First-principles data

At the r²SCAN+D4 level, orthorhombic Ta3Nb2O11Cl2 (space group No. 38) shows a ΔH_f of -2.81 eV atom⁻¹.
According to r²SCAN+rVV10, hexagonal MgHf intermetallic (space group No. 187) has a ΔH_f of 0.04 eV atom⁻¹.
At the DFT-r2SCAN level, cubic Co28Ni intermetallic (space group No. 217) shows a ΔH_f of 0.04 eV atom⁻¹.
At the DFT-r2SCAN level, tetragonal BaSc3GeN2 (space group No. 139) shows a ΔH_f of -1.46 eV atom⁻¹.
According to DFT-r2SCAN, tetragonal copper magnesium indium telluride CuMg2InTe4 (space group No. 121) has a ΔH_f of -0.69 eV atom⁻¹.
According to DFT-r2SCAN, orthorhombic LiTaSiO5 (space group No. 62) has a ΔH_f of -2.98 eV atom⁻¹.
At the r²SCAN+U level, CsCu3Co4Ge2O12 (space group P321) shows a ΔH_f of -1.40 eV atom⁻¹.
At the DFT-r2SCAN level, CaPb3 (space group Pm-3m) shows a ΔH_f of -0.41 eV atom⁻¹.
According to r²SCAN+rVV10, MgIn9 (space group P-6m2) has a ΔH_f of 0.00 eV atom⁻¹.
According to r²SCAN+rVV10, triclinic barium hafnium sulfide Ba11Hf5S23 (space group No. 2) has a ΔH_f of -2.14 eV atom⁻¹.
At the DFT-r2SCAN level, orthorhombic mercury niobium oxide Hg2Nb2O7 (space group No. 46) shows a ΔH_f of -2.00 eV atom⁻¹.
According to DFT-r2SCAN, InAlCl4 (space group I41/a) has a ΔH_f of -1.56 eV atom⁻¹.